ScBi$_{2}$SbTe$_{6}$ (R3m), -1.2% equibiaxial strain in (0001) by DFT (LDA) => electron band mass 0.72 m0
FeCr2Se4 (C2/m), +3% biaxial strain in the (010) plane by DFT (LDA) => maximum first-shell Se–neighbour separation r$_{max}$ 2.620 Å, out-of-plane strain ε$_{⊥}$ for the (010) orientation -2.822 %
Pb2CuTeO6 (I4/m) by DFT (LDA) => largest atomic spin magnetic moment 0.552 μ_B
Ni$_{2}$Ga (P6$_{3}$/mmc) by DFT-PBE (remark: doubtful) => near-Fermi-level density of states (DOS, window half-width ≈ 0.2 eV) 0.509 states/eV per atom